{"formula": "α-cristobalite SiO2(101) with 4.9 Q3 silanols (single Si-OH) per nm²", "case": "reaction O-H* + Si(nPr)Cl3 → O-SiCl3* + C3H8 (first ligand exchange), in-plane supercell area 1.63 nm²", "xc": "rev-vdW-DF2//r2SCAN+rVV10", "remark": "not checked against measurements", "precursor-state adsorption energy before reaction (negative = bound) [eV]": -0.51, "E(separated products) − E(separated reactants) [eV]": -1.13, "energy change from the separated reactants to the separated products, at the energetically preferred site found [eV]": -1.21, "energy of the adsorbed products relative to the separated reactants, before desorption [eV]": -1.39, "E_des of the gaseous product [eV]": 0.26}
{"formula": "Si(100)(2×1)-H, one H atop each dimer atom", "case": "etch step (*Si)2(*SiH)SiH + H2O(g) → (*Si)2(*SiH)Si(OH) + H2(g) (H2O replacing H), 1.18 nm² slab cell", "xc": "ωB97M-V//r2SCAN+rVV10 with a CCSD(T) cluster correction", "remark": "not checked against measurements", "adsorption energy of the unreacted molecule (negative = exothermic) [eV]": -0.25, "energy of reaction between the separated reactants and the separated products [eV]": -0.52, "ΔE from separated reactants to adsorbed products, prior to desorption [eV]": -0.61, "desorption energy (E_des) of the gas-phase product [eV]": 0.09}